Crystal; Space group; Method; Result
Ti₄C₂PSe; P6̄m2; MACE-MPA-0 (machine-learned potential); "Hill shear modulus 117.0 GPa; Young's modulus (Voigt–Reuss–Hill average) 286.9 GPa; C11 313.8 GPa; C12 88.45 GPa; C13 116.9 GPa; C33 300.5 GPa"
Ta3Hf4; I4/mmm; MACE-MPA-0 (machine-learned potential); "C44 47.24 GPa; ν (Hill average) 0.391; polycrystalline longitudinal sound velocity 3.379 km/s; vt (polycrystal) 1.431 km/s; Debye temperature ΘD from the average sound velocity 176.0 K"